DFT results

melt-quenched amorphous InGaZnO4 (quench rate 270 K/ps), O atom (neighbours In at 2.05 Å (which has 5 O), Zn at 2.09 Å (5 O), In at 2.11 Å (5 O), In at 2.45 Å (6 O)), pristine structure from quench run 6, 1 eV line broadening, absolute energy scale set by the measured peak of ZnO by r2SCAN with a full core hole (remark: such values missed their lab check; a learned potential made the glass) -> oxygen K-edge photoabsorption onset (defined by σ reaching 0.25 Mb) 531.53 eV, O K-edge absorption centroid position in the 528–548 eV window 538.29 eV, energy of the 1st of 3 peaks in the oxygen K-edge X-ray absorption spectrum 532.9 eV, O K-edge photoabsorption peak location (no. 2 of 3) 534.8 eV, O K-edge photoabsorption peak location (no. 3 of 3) 539.8 eV